DFT results

formula & case & method & remark & result \\
\hline
the reaction CH3C* → CH2C* + H* on Si-terminated IrSi(011) (axes b < a < c) & - & harmonic transition-state theory on optB88-vdW//rev-vdW-DF2 & the same calculation in rev-vdW-DF2 missed its lab check on barriers & log10 of the forward rate constant in s⁻¹ (200 °C) 4.1; log10 of the forward rate constant in s⁻¹ (300 °C) 5.5; log10 of the forward rate constant in s⁻¹ (400 °C) 6.5; log10 of the backward rate constant in s⁻¹ (300 °C, per site at unit coverages) 6.4 \\
antipolar orthorhombic (Pbca) Hf0.5Zr0.5O2 with Gd on 6.25% of the cation sites and compensating vacancies on 1.56% of the O sites & clamped to the polar phase's (001) plane at -2% biaxial strain, in its own lowest orientation, one quasi-random Hf15Zr15Gd2O63 cell & DFT (LDA) & not checked against measurements; 4f levels left out & calculated band gap (counting any defect levels) 3.49 eV \\